Task: estimate the r2SCAN ΔSCF result for the hafnium-germanium pair (Hf_Al–Ge_Al) in wurtzite aluminum nitride in P6₃mc, hexagonal (charge -2, atom: Ge with 3 N at 2.01 to 2.14 Å and 1 Hf at 2.47 Å, part of the defect) (remark: such values missed their lab check).
Answer: core-level Ge 2p binding-energy shift (relative to Ge on Al's site at charge +1) -3.76 eV, initial-state part of the Ge 2p shift (relative to Ge on Al's site at charge +1) -3.21 eV and final-state (screening) part of the Ge 2p shift (relative to Ge on Al's site at charge +1) -0.55 eV